First-principles data

## MoRu₂IrO₈ (Pm)
LDA results
density of electronic states g(E) within roughly 0.4 eV on either side of the Fermi level: 0.630 states/eV per atom
near-E_F spin polarization: 3.64 %
maximum site-projected spin moment: 0.120 μ_B

## In₂SeS (Cm), 2D sheet, 2-layer slab
PBE+D3(BJ) results
average nearest-neighbor distance ⟨d_NN⟩: 2.573 Å
distance between the outermost atomic planes: 13.71 Å
mean layer spacing: 8.225 Å

## GeBiSbTe₄ (C2/m)
PET-MAD-S 1.6 (machine-learned potential) results
ΔE_f: 0.03 eV/atom

## HfGa (P6̄m2), (112̄0) facet, film thickness 7.8 Å
r2SCAN results
workfunction: 3.15 eV

## InGaAlAs₃ (P3m1), (112̄0) facet, film thickness 4.1 Å
HSE06@PBE results
theoretical bandgap: 2.41 eV

## SrSnS₃ (Pnma), (010) facet, film thickness 5.8 Å
PBEsol results
theoretical bandgap: 1.58 eV

## WGeSi (I4mm), (100) facet, film thickness 8.1 Å
PBEsol results
average nearest-neighbor distance ⟨d_NN⟩: 2.579 Å
film thickness (nucleus to nucleus): 6.688 Å
shortest interatomic distance: 2.506 Å

## pentatantalum trisilicide (Ta₅Si₃) (Fmmm), neutral vacant Si site (Va_Si) (10-fold site), supercell size: 32 atoms
r2SCAN results
density of electronic states g(E) within roughly 0.4 eV on either side of the Fermi level: 0.319 states/eV per atom